{"formula": "adsorbed N2H4 → adsorbed NH2NH + adsorbed H on Ru(10-15) bearing 1.2 adsorbed chd per nm²", "case": "1.69 nm² cell, chd: 1,3-cyclohexadiene", "xc": "RPBE//rev-vdW-DF2", "energy barrier for the surface reaction from the adsorbed initial state [eV]": 1.06, "reverse Ea relative to isolated adsorbed products [eV]": 1.65}
{"formula": "reaction H2O2* → 2 OH* on Rh(111) precovered with 1.3 hfac per nm²", "case": "1.57 nm² cell, hfac: hexafluoroacetylacetonate", "xc": "RPBE//rev-vdW-DF2", "remark": "an adsorbed state may be short-lived; the saddle is mainly another motion than the bond's breaking", "energy barrier for the surface reaction from the adsorbed initial state [eV]": 0.12}
{"formula": "*CHC(C)NH2 → *CHC(C)NH + *H on the Co/Si-terminated CoSi2(110) facet", "xc": "rev-vdW-DF2", "remark": "this method missed its lab check", "energy barrier for the surface reaction from the adsorbed initial state [eV]": 0.79}
{"formula": "reaction Mo(CH2CHCH2)Cp(CO)2* → MoCp(CO)2* + CH2CHCH2* on Mo(321) precovered with 10.8 H per nm²", "case": "surface cell area 1.67 nm²", "xc": "RPBE//rev-vdW-DF2", "remark": "an adsorbate's ring lies on the surface, and has nearly left its metal; the reactant is unbound in this method, so this means little; the top lies below the separated reactants or products", "energy barrier for the surface reaction from the adsorbed initial state [eV]": -0.29}
{"formula": "Al(CH3)2Cl* dissociating to Al(CH3)2* + Cl* on Al/Ni-terminated NiAl(110) at 3.0 Me-amd/nm²", "case": "1.64 nm² cell, Me-amd: N,N'-dimethylacetamidinate", "xc": "RPBE//rev-vdW-DF2", "remark": "the reactant is unbound in this method, so this means little", "energy barrier for the surface reaction from the adsorbed initial state [eV]": 3.03}
{"formula": "reaction Ir(C2H4)2(Cp)* → Ir(cyclo[CCHCHCHCH])(C2H4)2* + H* on Ir(100)", "xc": "optB88-vdW//rev-vdW-DF2", "remark": "the same calculation in rev-vdW-DF2 missed its lab check", "energy barrier for the surface reaction from the adsorbed initial state [eV]": 0.69, "transition-state level on the energy profile, with the gas-phase reactant as zero [eV]": -0.85}
{"formula": "elementary step C2H2_ad → 2 CH_ad on Al-terminated Ni2Al3(10-11)", "xc": "r2SCAN+rVV10//rev-vdW-DF2", "remark": "the same calculation in rev-vdW-DF2 missed its lab check", "energy barrier for the surface reaction from the adsorbed initial state [eV]": 1.90, "transition-state level on the energy profile, with the gas-phase reactant as zero [eV]": -1.20}
{"formula": "SiCH3* dissociating to CH3* + Si* on Al/Cu-terminated θ-CuAl2(101)", "xc": "optB88-vdW//rev-vdW-DF2", "remark": "the same calculation in rev-vdW-DF2 missed its lab check", "energy barrier for the surface reaction from the adsorbed initial state [eV]": 0.91}
{"formula": "reaction Ni(cyclo[CCHCHCHCH])* → Ni* + cyclo[CCHCHCHCH]* on Ni/Si-terminated NiSi(010) (axes b < a < c)", "xc": "rev-vdW-DF2", "remark": "this method missed its lab check; the saddle has no imaginary mode on a rigid slab", "energy barrier for the surface reaction from the adsorbed initial state [eV]": 0.45}
{"formula": "the reaction IrCl(CO)3* → IrCl(CO)2* + CO* on Al/Ir-terminated IrAl(110) precovered with 3.9 C2H5 per nm²", "case": "1.02 nm² cell", "xc": "RPBE//rev-vdW-DF2", "energy barrier for the surface reaction from the adsorbed initial state [eV]": 0.36, "transition-state energy relative to that on the clean surface, both referenced to the gas phase [eV]": 1.55}
{"formula": "SiI3OH(ads) → SiI3(ads) + OH(ads) on Mo5Si3(110) with Si termination", "xc": "RPBE//rev-vdW-DF2", "remark": "an adsorbed state has a lower form, perhaps behind a barrier; the path may rise further; only an estimate, as no saddle converged; the reactant is unbound in this method, so this means little", "energy barrier for the surface reaction from the adsorbed initial state [eV]": 0.27}
{"formula": "the reaction CHNH2* → NH2* + CH* on Al/Cu-terminated η2-CuAl(001) (axes b < c < a)", "xc": "optB88-vdW//rev-vdW-DF2", "remark": "the same calculation in rev-vdW-DF2 missed its lab check", "energy barrier for the surface reaction from the adsorbed initial state [eV]": 0.93}
{"formula": "splitting of surface-bound CH3CH2CH2CH into surface-bound CH3CH2CH2C and one hydrogen adatom on the molybdenum/silicon-terminated (110) face of tetragonal MoSi2", "xc": "rev-vdW-DF2", "remark": "this method missed its lab check", "energy barrier for the surface reaction from the adsorbed initial state [eV]": 0.24}
{"formula": "Mo(NH3)(PF3)5* decomposition to Mo(NH2)(PF3)5* + H* over Mo/N-terminated β-Mo2N(001)", "xc": "RPBE//rev-vdW-DF2", "energy barrier for the surface reaction from the adsorbed initial state [eV]": 0.98}
{"formula": "reaction Ru(Me-amd)2(CO)* → Ru(Me-amd)2* + CO* on Al/Ru-terminated RuAl(110)", "case": "Me-amd: N,N'-dimethylacetamidinate", "xc": "optB88-vdW//rev-vdW-DF2", "remark": "the same calculation in rev-vdW-DF2 missed its lab check; the saddle has no imaginary mode on a rigid slab; the barrier may be too low, as DFT didn't follow the whole path", "energy barrier for the surface reaction from the adsorbed initial state [eV]": 0.09}
{"formula": "the reaction CH3CH2CH2* → CH3CH2CH* + H* on Al-terminated D023-ZrAl3(110)", "xc": "RPBE//rev-vdW-DF2", "energy barrier for the surface reaction from the adsorbed initial state [eV]": 1.41}
{"formula": "reaction CoCp2* → Co(Cp)* + (Cp)* on Co/Si-terminated CoSi(100)", "xc": "rev-vdW-DF2", "remark": "this method missed its lab check; the path may rise further; only an estimate, as no saddle converged", "energy barrier for the surface reaction from the adsorbed initial state [eV]": 1.27, "transition-state level on the energy profile, with the gas-phase reactant as zero [eV]": -0.13}
{"formula": "reaction Rh(CH2CHCH2)(CO)2* → Rh(CH2CCH2)(CO)2* + H* on Si-terminated MnP-type RhSi(011) (axes b < a < c) precovered with 3.8 CH2CHCH2 per nm²", "case": "surface cell area 1.58 nm²", "xc": "r2SCAN+rVV10//rev-vdW-DF2", "remark": "the same calculation in rev-vdW-DF2 missed its lab check on clean surfaces' barriers; the layer has a lower arrangement that the search missed; the surface itself rearranges; the barrier may be too low, as DFT didn't follow the whole path", "energy barrier for the surface reaction from the adsorbed initial state [eV]": 1.63, "transition-state energy relative to that on the clean surface, both referenced to the gas phase [eV]": 0.68}